DFT results

HSE06 gives Cu2MgAu (space group No. 123) a formation energy of -0.24 eV/atom.

r2SCAN predicts that triclinic SrLiAuGeS<sub>2</sub>Se<sub>2</sub> (space group P1) has a formation energy of -1.06 eV/atom.

HSE06 predicts that trigonal SrMgIn<sub>2</sub>Zn<sub>2</sub> (space group P-3m1) has a formation energy of -0.25 eV/atom.

SevenNet-l3i5 (machine-learned potential) predicts that monoclinic Ba<sub>2</sub>CoIr<sub>3</sub>Cu<sub>2</sub> (space group Pm) has a formation energy of -0.05 eV/atom.